Simulation summary

bare Mo(100), recoil ejection of Mo from the surface, kick 25° from the outward normal at a random open azimuth to the Mo atom, which has 9 Mo-Mo bonds to the surface and is outermost, 0.79 nm² cell at 0 K, one trajectory after a recoil of 8.699 eV by r2SCAN molecular dynamics -> kinetic energy of the Mo along the normal (at 14.05 fs) 6.02 eV, kinetic energy of the Mo along the normal (at 30.96 fs) 4.75 eV, kinetic energy of the Mo along the normal (at 46.84 fs) 3.79 eV, kinetic energy of the Mo along the normal (at 67.02 fs) 2.85 eV, kinetic energy of the Mo along the normal (at 88.89 fs) 2.12 eV, kinetic energy of the Mo along the normal (at 115.78 fs) 1.47 eV